Simulation summary

Within DFT (LDA), AgInSeTe(11-20) in R3m (8.9 Å film) is found to have an electron affinity of 4.97 eV.